Calculated properties

SrLaN4 (P4/mmm, No. 123) was studied in DFT-r2SCAN, where its ΔEf equals -0.80 eV atom⁻¹.
orthorhombic Gd3GaO6(110) on top of rhombohedral RbTmS2(0001) was studied in r2SCAN+rVV10 with HSE06 band edges (remark: 4f levels left out), where its valence band step from RbTmS2 to Gd3GaO6 equals -3.12 eV and its conduction band step from RbTmS2 to Gd3GaO6 equals -0.977 eV.
Within r2SCAN+rVV10, the C15 LuIr2(100)/rhombohedral Bi2Te2Se(0001) interface (remark: this method failed a lab check: work of separation) is found to have a work of interfacial separation of 1.85 J m-2.
Within r2SCAN+rVV10 with HSE06 band edges, Immm CsS(101) on Pnnm CaBr2(010), fit 2 is found to have a valence band step from CaBr2 to CsS of 4.48 eV and a conduction band step from CaBr2 to CsS of 1.30 eV.
the orthorhombic PtGe2(110)/rhombohedral LiCoO2(10-14) interface was studied in r2SCAN+rVV10, where its shortest nearest-neighbour distance across the interface equals 1.91 Å and its dipole-induced potential shift at the interface equals 0.210 eV.
1L-WSSe (S side down) contacted by Rh(111) was studied in r2SCAN+rVV10 with HSE06 band edges (remark: this method failed a lab check: a barrier's change between two contacts, against spectra), where its ΦBn equals 0.800 eV and its ΦBp equals 1.13 eV.
the α-V2C(010)/cubic BP(110) contact was studied in r2SCAN+rVV10 with HSE06 band edges (remark: this method failed a lab check: a barrier's change between two metals on one substrate), where its ΦBn equals 1.52 eV and its ΦBp equals 0.427 eV.
orthorhombic Au2O3(010) on top of tetragonal CuGaS2(110) was studied in r2SCAN+rVV10 with HSE06 band edges, where its valence band step from CuGaS2 to Au2O3 equals -1.01 eV and its conduction band step from CuGaS2 to Au2O3 equals -0.697 eV.